| formula | space group | method | energy relative to the composition-weighted average of Fe3Al2Si3 and Fe3In2Si3 in their P-1 forms [meV/atom] |
|---|---|---|---|
| ordered Fe3Al1.5In0.5Si3 | P1, no. 1 | HSE06 | -4.494 |